First-principles data

Formula; Space group; Case; Method; Result
Cl1 I1 Pb1; P3m1, trigonal; nanosheet, 2 layers thick; HSE06; calculated energy band gap 3.59 eV
N4 Ti2 Zr1; Cmcm, orthorhombic; tantalum substitutional on titanium, 1 out of 12; r2SCAN; "lattice parameter along the a axis 2.982 Å; cell parameter along the b axis 9.797 Å; c-axis lattice parameter 10.01 Å; mean distance between the dopant and its 6 nearest neighbours 2.083 Å; change in cell volume per atom 0.628 %"